compound, case, theory, remark, solute-induced increase in specific grain boundary resistance [fΩ m²], area-normalized resistance [fΩ m²], 1 − T̄ (T̄ = mean electron transmission probability) [%], areal Landauer conductance [×10¹⁵ S/m²]
Ni at the Σ3 (112)[1-10] symmetric tilt grain boundary (coherent twin) in bcc Mo, "substituting for Mo, 8.22 solute atoms per nm²", LAK + Landauer transport, the same calculation in r2SCAN missed its lab check on pure metals' clean boundaries; may not be converged, 0.168, 0.844, 49.3, 0.5844
B solute at the (11-21)[1-100] STGB in hcp Ru, "interstitial, 4.77 solute atoms per nm²", LAK + Landauer transport, the same calculation in r2SCAN missed its lab check on pure metals' clean boundaries; may not be converged, 0.266, 0.664, 51.1, 0.7695